Simulation summary

Crystal  System  Functional  Remark  Al 2p3/2 core-level shift with respect to the substrate line [eV]  Initial-state Al 2p3/2 chemical shift referenced to the substrate signal [eV]  Core-hole screening contribution to the Al 2p3/2 BE shift relative to the substrate signal [eV]
clean α-Al$_{2}$O$_{3}$(0001)  surface Al atom (bonded to 3 O, and to F of the adsorbate; 0.7 Å above the adsorbate-free surface's top heavy atom) beside reacted NF3 (split into NO (with O from the slab, with no bond to the surface) and 3 × F (on Al)), coverage 0.73 per nm²  r²SCAN ΔSCF on r²SCAN+rVV10 geometries  its lab check passed, but had no case like this; other products may be lower  0.25  -0.44  0.69